r²SCAN+rVV10 run on Pb2GeBr6 (P-31m) finished: E(VB) − E(VB−1) = 0.24 eV
r2SCAN run on Mo3Se4 (R-3) finished: bare intraband plasma frequency ħω_p = 0.96 eV, minimum Drude plasma frequency over polarization directions = 0.67 eV, lowest plasmon frequency = 22.34 eV, opaque-surface solar absorptance α_sol = 63 %, luminous transmittance of a 10 nm thick film = 35 %, energy width ΔE of the hyperbolic window = 0.00 eV